First-principles data

Q: What does optB88-vdW give for Cu3 Si1 Te1 (space group Pmmm)?
A: The near-Fermi-level density of states (DOS, window half-width ≈ 0.2 eV) is 0.491 states/eV per atom.